DFT results

Q: What does r2SCAN+rVV10 give for bulk wurtzite Al0.67Sc0.33N (ordered alloy with zigzag chains of the rarer cation, at +1% biaxial strain in its (0001) plane) (remark: not checked against measurements)?
A: The edge a of its 12-atom cell is 5.693 Å, the edge b of its 12-atom cell is 5.714 Å and the edge c of its 12-atom cell is 4.899 Å.